DFT results

When gamma-Mg2GeO4 is calculated with Boltzmann equation in r2SCAN, the wave-like tunneling fraction of the lattice thermal conductivity at 300 K from the Boltzmann transport equation with r2SCAN is 2.00 %, the max/min LTC anisotropy at 300 K (DFT-r2SCAN + BTE) is 1.00, the minimum principal component of κph(300 K) from the BTE at the r²SCAN level is 34.25 W m-1 K-1, the average frequency-normalised phonon linewidth at 300 K (Boltzmann transport, r2SCAN) is 0.76 % and the average κL (r2SCAN, 300 K) is 34.25 W m-1 K-1.

When cristobalite-type BAsO4 (I-4, No. 82) is calculated with Boltzmann equation in r2SCAN, the wave-like tunneling fraction of the lattice thermal conductivity at 300 K from the Boltzmann transport equation with r2SCAN is 0.26 %, the max/min LTC anisotropy at 300 K (DFT-r2SCAN + BTE) is 1.19, the minimum principal component of κph(300 K) from the BTE at the r²SCAN level is 35.66 W m-1 K-1, the mean relative phonon linewidth at 300 K (r2SCAN) is 0.7 % and the average κL (r2SCAN, 300 K) is 40.28 W m-1 K-1.

We ran Boltzmann equation in r2SCAN+D4 on SiS2 (P21/c, No. 14) and found that its wave-like tunneling fraction of the lattice thermal conductivity at 300 K from the Boltzmann transport equation with r2SCAN is 2.59 %, its directionally averaged lattice thermal conductivity κL at 300 K from the r2SCAN phonon BTE is 4.52 W m-1 K-1, its r2SCAN+vdW average phonon linewidth-to-frequency ratio at 300 K is 0.8 %, its minimum principal component of κph(300 K) from the BTE at the r²SCAN level is 1.04 W m-1 K-1 and its κ_lat anisotropy (most conductive over least conductive direction) at T = 300 K in r2SCAN with a dispersion correction is 7.69.

When InNbO4 (P2/c) is calculated with Boltzmann equation in r2SCAN, the wave-like tunneling fraction of the lattice thermal conductivity at 300 K from the Boltzmann transport equation with r2SCAN is 3.95 %, the max/min LTC anisotropy at 300 K (DFT-r2SCAN + BTE) is 1.80, the r2SCAN phonon thermal conductivity κph in the direction of poorest heat conduction at 300 K is 6.84 W m-1 K-1, the average frequency-normalised phonon linewidth at 300 K (Boltzmann transport, r2SCAN) is 1.73 % and the directionally averaged lattice thermal conductivity κL at 300 K from the r2SCAN phonon BTE is 9.75 W m-1 K-1.